DFT results

Q: What does r²SCAN give for tetragonal NiPt3Zn4 (No. 139)?
A: The shear modulus is 68.5 GPa, the Young's modulus is 183 GPa, the Poisson ratio is 0.34, the density is 13.8 g/cm³, the hydrostatic bulk modulus is 188 GPa and the universal anisotropy index is 0.90.

Task: estimate the r²SCAN result for tetragonal AgIn3Mg12 (No. 123).
Answer: shear modulus 23.1 GPa, Young's modulus 59.5 GPa, Poisson ratio 0.29, density 3.57 g/cm³, hydrostatic bulk modulus 46.2 GPa and universal anisotropy index 0.24

Task: estimate the r²SCAN result for tetragonal SbZr3 (No. 82).
Answer: shear modulus 52.3 GPa, Young's modulus 135 GPa, Poisson ratio 0.30, density 7.08 g/cm³, hydrostatic bulk modulus 110 GPa and universal anisotropy index 0.10

Q: What does r²SCAN give for monoclinic Ge2S3Sc6Te (No. 12)?
A: The shear modulus is 56.3 GPa, the Young's modulus is 138 GPa, the Poisson ratio is 0.23, the density is 4.38 g/cm³, the hydrostatic bulk modulus is 84.2 GPa and the universal anisotropy index is 0.32.

Q: What does r²SCAN give for tetragonal Hf2MgRh2 (No. 127)?
A: The shear modulus is 44.5 GPa, the Young's modulus is 121 GPa, the Poisson ratio is 0.36, the density is 10.6 g/cm³, the hydrostatic bulk modulus is 143 GPa and the universal anisotropy index is 0.53.

Q: What does r²SCAN give for triclinic La5MgO16Re3 (No. 2)?
A: The shear modulus is 66.7 GPa, the Young's modulus is 174 GPa, the Poisson ratio is 0.31, the density is 7.91 g/cm³, the hydrostatic bulk modulus is 147 GPa and the universal anisotropy index is 0.27.

Q: What does r²SCAN give for La2MgCu4Ga3 (P-4m2)?
A: The shear modulus is 26.9 GPa, the Young's modulus is 72.7 GPa, the Poisson ratio is 0.35, the density is 6.73 g/cm³, the hydrostatic bulk modulus is 80.9 GPa and the universal anisotropy index is 0.79.

Task: estimate the r²SCAN result for orthorhombic FeKS3U (No. 63).
Answer: shear modulus 15.6 GPa, Young's modulus 40.2 GPa, Poisson ratio 0.29, density 4.93 g/cm³, hydrostatic bulk modulus 29.6 GPa and universal anisotropy index 7.8

Q: What does r²SCAN give for orthorhombic Ir3La3Si7 (No. 38)?
A: The shear modulus is 62.9 GPa, the Young's modulus is 163 GPa, the Poisson ratio is 0.29, the density is 8.03 g/cm³, the hydrostatic bulk modulus is 130 GPa and the universal anisotropy index is 0.05.

Task: estimate the r2SCAN+rVV10 result for triclinic Au2Cu2Se7 (No. 2).
Answer: shear modulus 12.8 GPa, Young's modulus 32.4 GPa, Poisson ratio 0.27, density 6.40 g/cm³, hydrostatic bulk modulus 19.0 GPa and universal anisotropy index 3.1

Q: What does r²SCAN give for hexagonal LaPt2Zn3 (No. 191)?
A: The shear modulus is 45.4 GPa, the Young's modulus is 121 GPa, the Poisson ratio is 0.34, the density is 11.1 g/cm³, the hydrostatic bulk modulus is 122 GPa and the universal anisotropy index is 0.06.

Q: What does r²SCAN give for tetragonal CuLi2Sn2 (No. 141)?
A: The shear modulus is 32.1 GPa, the Young's modulus is 80.4 GPa, the Poisson ratio is 0.25, the density is 5.56 g/cm³, the hydrostatic bulk modulus is 53.9 GPa and the universal anisotropy index is 0.48.